Formula & Space group & Method & Calculated lowest direct bandgap [eV] \\
\hline
Ba3SrO4 & Pm-3m, #221 & r2SCAN+rVV10 & 2.411 \\